Crystal & Space group & System & Method & Remark & Result \\
\hline
In3GaAl2P6 & Pm & neutral Al vacancy (site 2 of 2), 24-atom cell & rMGGAC & doubtful: the moment doesn't fit the electron count, so bands are partly filled on this k-mesh & net spin magnetic moment per cell 0.775 Bohr magnetons; maximum local spin moment 0.321 Bohr magnetons \\
TlCuHfSe$_3$ & Cmcm & Cd substitutional on Tl (Cd$_\text{Tl}$), Cd doping level: 25% & WC & doubtful & net spin magnetic moment per cell 0.344 Bohr magnetons; maximum local spin moment 0.045 Bohr magnetons \\
Ba$_2$OsBiO$_6$ & R$\bar{3}$ & Cl substitutional on O (Cl$_\text{O}$), 1-in-18 replacement & r2SCAN meta-GGA & not the ground state & net spin magnetic moment per cell 8 Bohr magnetons; maximum local spin moment 1.587 Bohr magnetons \\
ilmenite-type zinc metatitanate & - & vanadium substitutional on Zn, V doping level: 12.5% & DFT-LDA & - & net spin magnetic moment per cell 3 Bohr magnetons; maximum local spin moment 2.579 Bohr magnetons \\
Co$_3$GaGe$_2$ & P6/mmm & neutral Ge vacancy defect (Vac$_\text{Ge}$), 36-site supercell & DFT (PBEsol) & doubtful & net spin magnetic moment per cell 5.989 Bohr magnetons \\
SrB$_{4}$O$_{7}$ & Pmn2$_{1}$ & Zn substituting for B (site 2 of 2), 1 out of 16 & r2SCAN+rVV10 & doubtful: the cell isn't fully relaxed & net spin magnetic moment per cell 1 Bohr magnetons; maximum local spin moment 0.257 Bohr magnetons \\
palladium tetrafluoride & Fdd2 & O substitutional on F (O$_\text{F}$) (1-fold site), O doping level: 12.5% & HLE17 & - & net spin magnetic moment per cell 1.002 Bohr magnetons; maximum local spin moment 0.946 Bohr magnetons \\
AlFe9Si6 & Amm2 & close pair & DFT (PBEsol) & doubtful & net spin magnetic moment per cell 22.09 Bohr magnetons; pair interaction energy E$_{int}$ (negative values indicate attraction) 1.017 eV \\
ThCdNAs & R$\bar{3}$m & S substitutional on N (S$_\text{N}$), 1-in-8 replacement & DFT (PBEsol) & - & net spin magnetic moment per cell 0.926 Bohr magnetons; maximum local spin moment 0.051 Bohr magnetons \\
wolframite-type indium vanadate & - & Cd substitutional on vanadium (Cd$_\text{V}$), 1-in-4 replacement & PBEsol+SOC & doubtful: the moment doesn't fit the electron count, so bands are partly filled on this k-mesh & net spin magnetic moment per cell 1.922 Bohr magnetons; maximum local spin moment 0.300 Bohr magnetons; maximum absolute site-resolved orbital moment m$_{orb}$ 0.017 Bohr magnetons \\
tetragonal calcium tungstate & - & Ru substitutional on Ca (Ru$_\text{Ca}$), Ru doping level: 25% & rev-vdW-DF2 & - & net spin magnetic moment per cell 4.001 Bohr magnetons; maximum local spin moment 3.258 Bohr magnetons \\
NbCrP & P31m & Cl substitutional on P (Cl$_\text{P}$) (next to 6 Cr and 3 Nb), 1-in-9 replacement & r2SCAN meta-GGA & doubtful & net spin magnetic moment per cell 6.659 Bohr magnetons \\
Sr$_4$HgPb$_2$ & R$\bar{3}$m & Lu substitutional on Sr (Lu$_\text{Sr}$) (7-fold site), 1-in-16 replacement & r2SCAN meta-GGA & doubtful: the moment doesn't fit the electron count, so bands are partly filled on this k-mesh & net spin magnetic moment per cell 0.556 Bohr magnetons; maximum local spin moment 0.058 Bohr magnetons \\
Cs$_2$GeI$_4$ & I4/mmm & neutral I on the Ge site (I$_\text{Ge}$), 35-site supercell & HSE06 hybrid DFT & doubtful & net spin magnetic moment per cell 3 Bohr magnetons \\
Cs$_2$BeO$_2$ & C2/m & neutral Cs vacancy defect (Vac$_\text{Cs}$) (5-fold site), 30-site supercell & r2SCAN meta-GGA & - & net spin magnetic moment per cell 1 Bohr magnetons; maximum local spin moment 0.249 Bohr magnetons \\
LiCuAl$_2$Se$_4$ & I$\bar{4}$ & neutral Li vacancy defect (Vac$_\text{Li}$), 64-site supercell & DD-RSH-CAM & doubtful & net spin magnetic moment per cell 1 Bohr magnetons \\
AgInSe2O8 & C2/m & N substituting for O (site 2 of 3), 1 in 32 & DFT (PBEsol) & - & net spin magnetic moment per cell 0.999 Bohr magnetons; maximum local spin moment 0.283 Bohr magnetons \\
lanthanum fluoride & P$\bar{3}$c1 & O substitutional on F (O$_\text{F}$) (next to 6 F and 3 La), 1-in-54 replacement & r2SCAN meta-GGA & - & net spin magnetic moment per cell 1 Bohr magnetons; maximum local spin moment 0.913 Bohr magnetons \\
chalcopyrite CuBSe$_2$ & I$\bar{4}$2d & Hf substitutional on Cu (Hf$_\text{Cu}$), 1-in-8 replacement & r2SCAN meta-GGA & - & net spin magnetic moment per cell 1.073 Bohr magnetons; maximum local spin moment 0.540 Bohr magnetons \\
MgCd$_2$Zn$_5$O$_8$ & Pm & neutral Cd vacancy defect (Vac$_\text{Cd}$) (site 1 of 2), 32-site supercell & r2SCAN+D3(BJ) & - & net spin magnetic moment per cell 1.942 Bohr magnetons; maximum local spin moment 0.496 Bohr magnetons \\
Na$_5$PuO$_6$ & C2/m & S substitutional on O (S$_\text{O}$) (site 1 of 2), 1-in-18 replacement & DFT (PBEsol) & - & net spin magnetic moment per cell 3 Bohr magnetons; maximum local spin moment 1.132 Bohr magnetons \\
SrZnC$_2$N$_4$ & P2$_1$/m & S substitutional on N (S$_\text{N}$) (site 2 of 3), 1-in-16 replacement & DFT-LDA & - & net spin magnetic moment per cell 0.999 Bohr magnetons; maximum local spin moment 0.232 Bohr magnetons \\
SnGe3Si12 & P1 & neutral Si vacancy (site 2 of 12), 48-atom cell & MS0 & doubtful: the moment doesn't fit the electron count, so bands are partly filled on this k-mesh & net spin magnetic moment per cell 1.111 Bohr magnetons; maximum local spin moment 0.072 Bohr magnetons \\
PtAg$_3$ & Pm$\bar{3}$m & Fe substitutional on Pt (Fe$_\text{Pt}$), 1-in-8 replacement & r2SCAN meta-GGA & - & net spin magnetic moment per cell 3.216 Bohr magnetons; maximum local spin moment 3.353 Bohr magnetons \\